First-principles data

MnMgGe2N4 in No. 8 was studied in DFT-PBE (remark: not the ground state), where its calculated density equals 4.289 g/cm3, its average nearest-neighbor distance ⟨dNN⟩ equals 1.896 Å, its unit-cell parameter a equals 9.114 Å, its lattice parameter b equals 5.502 Å, its c-axis length equals 5.249 Å and its conventional-cell β equals 124.4 deg.
InAl3O6 in R-3 was studied in r²SCAN+D3(BJ)-ATM, where its formation energy equals -2.9 eV per atom.
ZnMg5Se6 in No. 123 was studied in PBE+D3 (remark: without LO-TO splitting), where its ω_max(Γ) equals 270 cm⁻¹.
Within PET-OMat-S (machine-learned potential), Co6MoW in No. 187 is found to have an elastic stiffness c44 of 116.1 GPa.